{"compound": "C4 Ta1 Ti2 V1", "space_group": "I4/mmm", "method": "DFT (r2SCAN)", "theoretical E_g [eV]": 0.00}
{"compound": "Co1 F5 Ni1", "space_group": "C2", "method": "r2SCAN+U", "average volume per atom [Å³ per atom]": 11.3}
{"compound": "Na4Cu2Hg5S8", "space_group": "C2/m", "method": "DFT (r2SCAN)", "ΔH_f [eV/atom]": -0.55}
{"compound": "Mn3Cr2Se6", "space_group": "C2/m", "method": "DFT (r2SCAN)", "average volume per atom [Å³ per atom]": 20.3}